Computed values

Within PW6B95-D3(BJ)//ωB97X-D3(BJ), the reactant complex of the gas-phase oxidative addition Ru(acac)2(CO) + NH3 → RuH(acac)2(NH2)(CO) (singlet; acac: acetylacetonate) (remark: not checked against measurements) is found to have a ΔH_298 with respect to the isolated reactants of -113.5 kJ mol⁻¹.
the gas-phase RuCl2(CO)3···AlH3 adduct formed prior to ligand exchange to RuHCl(CO)3 and AlH2Cl (spin multiplicity 1) was studied in PBE0-D3(BJ)//ωB97X-D3(BJ) (remark: not checked against measurements), where its ΔH_298 with respect to the isolated reactants equals -67.6 kJ mol⁻¹.
the product-side complex along the gas-phase abstraction path from IrF6 + SiH3 to IrF5 + SiH3F (spin multiplicity 3) was studied in r2SCAN-D4//ωB97X-D3(BJ) (remark: not checked against measurements; strong spin-orbit coupling is left out), where its ΔH_298 with respect to the isolated reactants equals -327.6 kJ mol⁻¹.
the reactant complex of the gas-phase oxygen transfer Ru(C6H6) + N2O → RuO(C6H6) + N2 (spin multiplicity 3) was studied in PW6B95-D3(BJ)//ωB97X-D3(BJ) (ωB97X-V for some structures) (remark: not checked against measurements), where its ΔH_298 with respect to the isolated reactants equals -65.5 kJ mol⁻¹.
Within PW6B95-D3(BJ)//ωB97X-D3(BJ), a gas-phase ligand-exchange intermediate (reactants Pt(CH2CHCH2)2 + SiH2Cl2, products Pt(CH2CHCH2)Cl + SiH2ClCH2CHCH2) (singlet spin state, its reacting bonds limited to the old platinum–carbon and the new platinum–chlorine) (remark: not checked against measurements) is found to have a ΔH_298 with respect to the isolated reactants of 36.4 kJ mol⁻¹.
Within PW6B95-D3(BJ)//ωB97X-D3(BJ), an intermediate of the gas-phase ligand exchange Mo(CH2CHCH2)Cp(CO)2 + AlCl3 → Mo(CH2CHCH2)Cl(CO)2 + AlCpCl2 (singlet, with both the reactant and the product bonds) (remark: not checked against measurements) is found to have a ΔH_298 with respect to the isolated reactants of -7.9 kJ mol⁻¹.
a gas-phase ligand-exchange intermediate (reactants AlF3 + AlCl3, products AlClF2 + AlCl2F) (singlet, with both the reactant and the product bonds) was studied in PBE0-D3(BJ)//ωB97X-D3(BJ) (remark: not checked against measurements), where its ΔH_298 with respect to the isolated reactants equals -169.4 kJ mol⁻¹.
the gas-phase Ga(CH3)3···Zn(C2H5)2 adduct formed prior to ligand exchange to Ga(C2H5)(CH3)2 and Zn(C2H5)(CH3) (spin multiplicity 1) was studied in PBE0-D3(BJ)//ωB97X-D3(BJ) (remark: not checked against measurements), where its ΔH_298 with respect to the isolated reactants equals -27.0 kJ mol⁻¹.
Within r2SCAN-D4//ωB97X-D3(BJ), the product complex of the gas-phase protolysis Nb((CH3)3CN)(N(CH3)2)3 + HCl → Nb((CH3)3CN)(N(CH3)2)2Cl + HN(CH3)2 (spin multiplicity 1) (remark: not checked against measurements) is found to have a ΔH_298 with respect to the isolated reactants of -154.4 kJ mol⁻¹.
the pre-reactive complex for the oxidative addition reaction NiCl2 + Si2H6 → Ni(SiH3)2Cl2 in the gas phase (spin multiplicity 3) was studied in r2SCAN-D4//ωB97X-D3(BJ) (remark: not checked against measurements), where its ΔH_298 with respect to the isolated reactants equals -40.6 kJ mol⁻¹.
Within PW6B95-D3(BJ)//ωB97X-D3(BJ), the post-reaction complex for the gas-phase silyl transfer Ni(CH2CHCH2)2 + SiH4 → Ni(CH2CHCH2)(SiH3) + CH3CHCH2 (spin multiplicity 1) (remark: not checked against measurements) is found to have a ΔH_298 with respect to the isolated reactants of -49.4 kJ mol⁻¹.
the gas-phase complex formed between MoCl5 and Si(OH)(OSiH3)3 before they react to yield Mo(OSi(OSiH3)3)Cl4 and HCl (doublet; second reactant: a molecular model of a lone silanol; surface modeled: silica) was studied in PW6B95-D3(BJ)//ωB97X-D3(BJ) (remark: not checked against measurements), where its ΔH_298 with respect to the isolated reactants equals -79.1 kJ mol⁻¹.